DFT results

r2SCAN on r2SCAN+rVV10 geometries run on a-GeS₂, reaction Ge-S + NH3 → Ge-NH2 + H-S of one molecule with one Ge-S bond, for cleavage of one 2.15 Å bond selected for a low transition-state energy, where the attacked Ge has 3 S neighbors and the departing S has 2 Ge neighbors, with an Ge–S–Ge angle of 105° (remark: barely checked against measurements; a learned potential made the glass; probably about 0.2 eV too low, to judge by coupled cluster on molecules; the highest of 2 saddles) finished: transition-state energy relative to the gas-phase molecule and pristine glass = -0.06 eV, barrier to reaction from the molecule's energetically most favourable state beside the bond = 1.68 eV
r2SCAN+rVV10 run on F-terminated Si(111) with one F per top-layer Si atom, etch step (*Si)3SiF + NF3(g) → (*Si)2SiF2 + *Si(NF2) (NF3 breaking the Si-Si back bond), 1.15 nm² slab cell (remark: this method missed its lab check on barriers; a lower path may exist; a structure isn't fully relaxed; the path was followed in a higher electronic state; the saddle covers only part of the step) finished: saddle-point energy relative to the separated reactants = 0.43 eV
rev-vdW-DF2 on r2SCAN+rVV10 geometries run on amorphous As2Se3, reaction As-Se + NH3 → As-NH2 + H-Se of one molecule with one As-Se bond, at one 2.43 Å bond picked for a low transition state and for a low product, with the attacked As bonded to 3 Se, and the leaving Se to 2 As at an angle of 91° to the bond (remark: barely checked against measurements; a learned potential made the glass; probably about 0.2 eV too low, to judge by coupled cluster on molecules) finished: transition-state energy relative to the gas-phase molecule and pristine glass = 0.81 eV, barrier to reaction from the molecule's energetically most favourable state beside the bond = 1.04 eV
rev-vdW-DF2 on r2SCAN+rVV10 geometries run on a-SiOₓ (x = 1.5, Si₄₄O₆₆ model), reaction Si-O + NH3 → Si-NH2 + H-O of one molecule with one Si-O bond, cleavage of one 1.64 Å bond selected for a low-lying TS, attacked Si coordinated to 3 O and 1 Si, departing O to 2 Si, bond angle 141° at that O (remark: barely checked against measurements; the glass is a bond-switching model; probably about 0.2 eV too low, to judge by coupled cluster on molecules) finished: transition-state energy relative to the gas-phase molecule and pristine glass = 0.48 eV, barrier to reaction from the molecule's energetically most favourable state beside the bond = 0.97 eV
r2SCAN on r2SCAN+rVV10 geometries run on non-crystalline SiOCN with 11 atom % H (represented by Si₄₀O₄₀N₁₈C₁₀H₁₄), reaction Si-N + H2S → Si-SH + H-N of one molecule with one Si-N bond, avg. over 3 typical bond sites (remark: barely checked against measurements; the glass is a bond-switching model; probably about 0.2 eV too low, to judge by coupled cluster on molecules; at some sites the attacked bond doesn't fully break) finished: transition-state energy relative to the gas-phase molecule and pristine glass = 2.50 eV, barrier to reaction from the molecule's energetically most favourable state beside the bond = 2.66 eV
rev-vdW-DF2 on r2SCAN+rVV10 geometries run on a-CaMgSi₂O₆, reaction Si-O + NH3 → Si-NH2 + H-O of one molecule with one Si-O bond, at one 1.6 Å bond picked as typical, with the attacked Si bonded to 4 O, and the leaving O to 1 Si, 1 Mg and 1 Ca at angles of 118° and 144° to the bond (remark: barely checked against measurements; a learned potential made the glass; other bonds change too; probably about 0.2 eV too low, to judge by coupled cluster on molecules; the search is unsure in glasses with a metal; leaves out any barrier to the bond's final parting) finished: transition-state energy relative to the gas-phase molecule and pristine glass = 2.10 eV
r2SCAN+rVV10 run on P-doped amorphous SiO2 (PSG) with eight Si atoms for every P atom (simulation cell Si₃₂P₄O₇₄), reaction P=O + HCl → P(Cl)-OH of one molecule with one P=O bond, site picked for a low transition state and a low product: 1.45 Å double bond, attacked P coordinated by 4 O, double-bond O coordinated by 1 P (remark: barely checked against measurements; the glass is a bond-switching model; probably about 0.2 eV too low, to judge by coupled cluster on molecules; a higher saddle may lie on the way) finished: transition-state energy relative to the gas-phase molecule and pristine glass = 0.87 eV, barrier to reaction from the molecule's energetically most favourable state beside the bond = 0.05 eV
r2SCAN on r2SCAN+rVV10 geometries run on a-TiSi₂O₆, reaction Ti-O + NH3 → Ti-NH2 + H-O of one molecule with one Ti-O bond, avg. over 3 typical bond sites (remark: barely checked against measurements; a learned potential made the glass; probably about 0.2 eV too low, to judge by coupled cluster on molecules; the search is unsure in glasses with a metal; at some sites the attacked bond doesn't fully break; at some sites a higher saddle may lie on the way) finished: transition-state energy relative to the gas-phase molecule and pristine glass = 1.26 eV